Relaxed structures from a DFT study of Mo(C6H6)2 adsorbed on Mo/N-terminated β-Mo2N(001)

They can include metastable forms and reference structures, such as a clean host or a free molecule. Learned potentials proposed many of the starting structures, and made any amorphous part.

A slab (C12H12Mo109N54), relaxed in rev-vdW-DF2 with the first 108 atoms held:
187
Lattice="12.7318 0 0 0 12.7318 0 0 0 30" pbc="T T F"
Mo 2.132 0 6
Mo 6.376 0 6
Mo 10.62 0 6
Mo 2.132 4.244 6
Mo 6.376 4.244 6
Mo 10.62 4.244 6
Mo 2.132 8.488 6
Mo 6.376 8.488 6
Mo 10.62 8.488 6
N 0.01 0 6.094
N 4.254 0 6.094
N 8.498 0 6.094
N 0.01 4.244 6.094
N 4.254 4.244 6.094
N 8.498 4.244 6.094
N 0.01 8.488 6.094
N 4.254 8.488 6.094
N 8.498 8.488 6.094
Mo 0.01 2.122 6.189
Mo 4.254 2.122 6.189
Mo 8.498 2.122 6.189
Mo 0.01 6.366 6.189
Mo 4.254 6.366 6.189
Mo 8.498 6.366 6.189
Mo 0.01 10.61 6.189
Mo 4.254 10.61 6.189
Mo 8.498 10.61 6.189
Mo 2.132 2.122 7.997
Mo 6.376 2.122 7.997
Mo 10.62 2.122 7.997
Mo 2.132 6.366 7.997
Mo 6.376 6.366 7.997
Mo 10.62 6.366 7.997
Mo 2.132 10.61 7.997
Mo 6.376 10.61 7.997
Mo 10.62 10.61 7.997
N 2.132 0 8.091
N 6.376 0 8.091
N 10.62 0 8.091
N 2.132 4.244 8.091
N 6.376 4.244 8.091
N 10.62 4.244 8.091
N 2.132 8.488 8.091
N 6.376 8.488 8.091
N 10.62 8.488 8.091
Mo 0.01 0 8.185
Mo 4.254 0 8.185
Mo 8.498 0 8.185
Mo 0.01 4.244 8.185
Mo 4.254 4.244 8.185
Mo 8.498 4.244 8.185
Mo 0.01 8.488 8.185
Mo 4.254 8.488 8.185
Mo 8.498 8.488 8.185
Mo 0.01 2.122 9.993
Mo 4.254 2.122 9.993
Mo 8.498 2.122 9.993
Mo 0.01 6.366 9.993
Mo 4.254 6.366 9.993
Mo 8.498 6.366 9.993
Mo 0.01 10.61 9.993
Mo 4.254 10.61 9.993
Mo 8.498 10.61 9.993
N 2.132 2.122 10.088
N 6.376 2.122 10.088
N 10.62 2.122 10.088
N 2.132 6.366 10.088
N 6.376 6.366 10.088
N 10.62 6.366 10.088
N 2.132 10.61 10.088
N 6.376 10.61 10.088
N 10.62 10.61 10.088
Mo 2.132 0 10.182
Mo 6.376 0 10.182
Mo 10.62 0 10.182
Mo 2.132 4.244 10.182
Mo 6.376 4.244 10.182
Mo 10.62 4.244 10.182
Mo 2.132 8.488 10.182
Mo 6.376 8.488 10.182
Mo 10.62 8.488 10.182
Mo 0.01 0 11.99
Mo 4.254 0 11.99
Mo 8.498 0 11.99
Mo 0.01 4.244 11.99
Mo 4.254 4.244 11.99
Mo 8.498 4.244 11.99
Mo 0.01 8.488 11.99
Mo 4.254 8.488 11.99
Mo 8.498 8.488 11.99
N 0.01 2.122 12.084
N 4.254 2.122 12.084
N 8.498 2.122 12.084
N 0.01 6.366 12.084
N 4.254 6.366 12.084
N 8.498 6.366 12.084
N 0.01 10.61 12.084
N 4.254 10.61 12.084
N 8.498 10.61 12.084
Mo 2.132 2.122 12.178
Mo 6.376 2.122 12.178
Mo 10.62 2.122 12.178
Mo 2.132 6.366 12.178
Mo 6.376 6.366 12.178
Mo 10.62 6.366 12.178
Mo 2.132 10.61 12.178
Mo 6.376 10.61 12.178
Mo 10.62 10.61 12.178
Mo 6.38 0.004 13.869
Mo 6.375 4.274 13.881
N 4.256 4.232 14.041
N 8.493 4.225 14.04
N 8.498 8.471 14.027
N 0.01 0 14.052
N 0.01 4.241 14.089
N 0.015 8.491 14.066
N 4.273 8.491 14.057
Mo 6.388 8.461 14.137
N 4.263 12.712 14.077
N 8.476 12.711 14.105
Mo 10.611 12.73 14.068
Mo 2.169 4.217 14.197
Mo 10.585 4.228 14.195
Mo 2.135 8.509 14.162
Mo 10.605 8.5 14.153
Mo 0.052 10.61 14.248
Mo 8.544 10.616 14.237
Mo 2.132 12.726 14.169
Mo 0.003 2.128 14.265
Mo 4.231 2.103 14.265
Mo 8.546 2.099 14.254
Mo -0.001 6.363 14.27
Mo 4.271 6.36 14.255
Mo 8.477 6.36 14.259
Mo 4.17 10.607 14.254
N 6.38 4.221 15.897
N 6.354 12.623 15.889
Mo 2.124 2.113 15.987
Mo 10.63 2.112 15.969
Mo 6.385 2.176 16.04
Mo 6.372 6.292 15.997
Mo 2.113 6.365 15.961
Mo 10.634 6.373 15.972
Mo 4.208 8.507 16.045
Mo 2.145 10.604 15.986
Mo 10.562 10.631 15.999
Mo 0.081 12.727 16.049
Mo 4.192 0.009 16.125
Mo 4.204 4.24 16.098
Mo 8.556 4.223 16.091
Mo 0 4.256 16.078
Mo 0.027 8.476 16.059
Mo 8.498 8.575 16.057
N 10.682 0.046 16.195
N 6.323 8.371 16.281
N 10.63 8.474 16.287
Mo 6.494 10.532 16.292
Mo 8.509 12.585 16.259
N 2.097 4.236 16.382
N 10.649 4.248 16.384
N 2.118 8.491 16.352
N 2.131 12.724 16.409
Mo 6.361 0.303 17.81
C 8.094 9.997 17.873
C 9.115 11.074 17.856
H 10.201 10.733 18.025
H 8.482 8.945 18.107
C 6.351 2.744 18.179
C 6.406 5.715 18.178
C 7.626 3.511 18.286
C 5.095 3.56 18.268
C 7.641 4.923 18.287
C 5.146 4.973 18.291
C 6.829 10.244 18.56
C 8.837 12.32 18.587
H 8.496 2.977 18.677
H 4.216 3.064 18.687
H 8.536 5.43 18.656
H 4.273 5.515 18.662
H 6.427 6.683 18.695
H 9.693 0.229 18.818
H 6.21 9.375 18.802
H 6.328 1.958 19.023
C 6.72 11.377 19.457
C 7.726 12.361 19.526
H 5.912 11.379 20.193
H 7.756 0.331 20.363
